DFT results

With r2SCAN with spin-orbit coupling, self-consistent, we obtain for Mn4Bi3Sb (space group P-6m2) a magnetic anisotropy energy density K calculated self-consistently with r²SCAN of 2.40 MJ/m³ and a magnetocrystalline anisotropy energy per magnetic site in r2SCAN with self-consistent spin-orbit coupling of 0.708 meV. Calculations on FeNiPdPt (space group P42/mmc) with r2SCAN with spin-orbit coupling, self-consistent yield a magnetic anisotropy energy density K calculated self-consistently with r²SCAN of -1.25 MJ/m³ and a magnetocrystalline anisotropy energy per magnetic site in r2SCAN with self-consistent spin-orbit coupling of -0.210 meV. With r2SCAN with spin-orbit coupling, self-consistent, we obtain for VTcCl6 (space group R3) a magnetic anisotropy energy density K calculated self-consistently with r²SCAN of -0.70 MJ/m³ and a magnetocrystalline anisotropy energy per magnetic site in r2SCAN with self-consistent spin-orbit coupling of -0.424 meV. With r2SCAN with spin-orbit coupling, self-consistent, we obtain for LiO3Os (space group R32) a magnetic anisotropy energy density K calculated self-consistently with r²SCAN of -18.34 MJ/m³ and a magnetocrystalline anisotropy energy per magnetic site in r2SCAN with self-consistent spin-orbit coupling of -6.057 meV. Calculations on Ir2MnAl (space group I4/mmm) with r2SCAN with spin-orbit coupling, self-consistent yield a magnetic anisotropy energy density K calculated self-consistently with r²SCAN of -2.42 MJ/m³ and a magnetocrystalline anisotropy energy per magnetic site in r2SCAN with self-consistent spin-orbit coupling of -0.824 meV. With r2SCAN with spin-orbit coupling, self-consistent, we obtain for AsFeMn (space group P-62m) a magnetic anisotropy energy density K calculated self-consistently with r²SCAN of -0.37 MJ/m³ and a magnetocrystalline anisotropy energy per magnetic site in r2SCAN with self-consistent spin-orbit coupling of -0.046 meV.